Crystal & Case & Theory & Remark & Offset of the highest occupied level from that of the polar Pca2_1 phase, aligned at the anions [eV] & CBM position referenced to the CBM of the polar Pca21 phase, using anion alignment [eV] \\
\hline
tetragonal (P42/nmc) Hf0.25Zr0.75O2 with Si on 6.25% of the cation sites & stress-free, one quasi-random Zr23Hf7Si2O64 cell & HSE06 on r2SCAN+rVV10 geometries & not checked against measurements; a more distorted form of the stress-free polar phase is lower & -0.09 & 0.14 \\
Ca/Nb co-doped tetragonal HfO$_2$ (P42/nmc) with 3.12% Ca and 6.25% Nb on the cation sites & stress-free, one quasi-random Hf29Nb2CaO64 cell & HSE06 on r2SCAN+rVV10 geometries & not checked against measurements; the tetragonal cell is distorted, and is tetragonal only on average & -0.07 & 0.18 \\
Mg/Nb co-doped tetragonal ZrO$_2$ (P42/nmc) with 3.12% Mg and 6.25% Nb on the cation sites & stress-free, one quasi-random Zr29Nb2MgO64 cell & HSE06 on r2SCAN+rVV10 geometries & not checked against measurements & -0.19 & 0.14 \\
antipolar Pbca-ZrO$_2$ with 3.12% of the host cations replaced by strontium and 3.12% by molybdenum & stress-free, one quasi-random Zr30SrMoO64 cell & HSE06 on r2SCAN+rVV10 geometries & not checked against measurements & -0.04 & -0.06 \\